r2SCAN+U predicts that CoAs2O6 (P-31m) (at 300 K) has a lattice thermal conductivity (a) of 24 W/(m K), a lattice thermal conductivity (b) of 24 W/(m K) and a lattice thermal conductivity (c) of 12 W/(m K). r2SCAN meta-GGA gives rosiaite-type calcium metaantimonate (T/K = 300) a lattice thermal conductivity (a) of 17 W/(m K), a lattice thermal conductivity (b) of 17 W/(m K) and a lattice thermal conductivity (c) of 6.1 W/(m K). r2SCAN+rVV10 predicts that Au1 Br2 Cl2 Rb1 (C2/c) (T/K = 300) has a lattice thermal conductivity of 0.42 W/(m K), an isotopically pure lattice thermal conductivity of 0.42 W/(m K), a lattice thermal conductivity in 100 nm grains of 0.38 W/(m K), a lattice thermal diffusivity of 0.32 mm²/s, an isochoric heat capacity of 1.33 MJ/(m³ K) and a heat capacity weighted anharmonic linewidth percent of frequency of 7.2. r2SCAN meta-GGA gives O8 Pd4 Sr1 (R$\bar{3}$m) (T/K = 300) a lattice thermal conductivity (a) of 11 W/(m K), a lattice thermal conductivity (b) of 11 W/(m K) and a lattice thermal conductivity (c) of 3.9 W/(m K). r2SCAN meta-GGA predicts that SrS$_2$ (strontium disulfide) (I4/mcm) (T/K = 600) has a lattice thermal conductivity of 2.3 W/(m K), an isotopically pure lattice thermal conductivity of 2.3 W/(m K), a lattice thermal conductivity in 100 nm grains of 1.8 W/(m K), a lattice thermal diffusivity of 1.3 mm²/s, an isochoric heat capacity of 1.68 MJ/(m³ K) and a heat capacity weighted anharmonic linewidth percent of frequency of 4.8. r2SCAN meta-GGA gives Ge1 S4 Zn2 (I$\bar{4}$2m) (T/K = 300) a lattice thermal conductivity (a) of 10 W/(m K), a lattice thermal conductivity (b) of 10 W/(m K) and a lattice thermal conductivity (c) of 17 W/(m K). r2SCAN meta-GGA predicts that O6 Si1 Sr1 Te1 (P312) (T/K = 600) has a lattice thermal conductivity of 5.1 W/(m K), an isotopically pure lattice thermal conductivity of 5.1 W/(m K), a lattice thermal conductivity in 100 nm grains of 4.0 W/(m K), a lattice thermal diffusivity of 1.8 mm²/s, an isochoric heat capacity of 2.89 MJ/(m³ K) and a heat capacity weighted anharmonic linewidth percent of frequency of 2.2. r2SCAN meta-GGA predicts that Cr1 S1 Sb1 (P2$_1$3) (T/K = 600) has a lattice thermal conductivity of 5.6 W/(m K), an isotopically pure lattice thermal conductivity of 5.6 W/(m K), a lattice thermal conductivity in 100 nm grains of 3.6 W/(m K), a lattice thermal diffusivity of 2.8 mm²/s, an isochoric heat capacity of 2.02 MJ/(m³ K) and a heat capacity weighted anharmonic linewidth percent of frequency of 1.3.